First-principles data

Cleavage on the (111) plane of InAs (space group F-43m) (cut between atomic planes 2.65 Å apart, with In outermost on one side and As on the other) was studied in r²SCAN (remark: may depend on the slab's thickness; on a k-mesh that may miss the band edges), where its calculated band gap at large rigid separation equals 0.00 eV. Within HSE06 on r²SCAN geometries, GaSb (gallium antimonide) (space group F4̄3m, no. 216) (under uniaxial compression along [100], all other stress components relaxed) (remark: on a coarse k-mesh that may miss the band edges) is found to have a band-gap energy at the highest point of the r2SCAN stress–strain curve of 0.00 eV.